DFT results

AgZn2GaO4 (I-42m), (101) surface; r2SCAN (remark: may be polar); surface energy σ 1.23 J m⁻²